RhCl(CO)* → RhCl* + CO* on Rh(211)
functional: rev-vdW-DF2
Rh-C distance in the transition state (breaking bond): 2.57 Å
magnitude of the transition state's imaginary frequency (rigid slab): 77 cm-1
net Bader charge on the adsorbate in the transition state: -0.41 e
zero-point correction to the forward barrier: -0.01 eV